Simulation summary

1. ZnEt2 adsorbed on bare Cu(111), coverage 0.67 per nm², intact: rev-vdW-DF2 (remark: at best metastable, as a reacted form is lower in r2SCAN+rVV10) shortest bond from adsorbate Zn to surface Cu 2.53 Å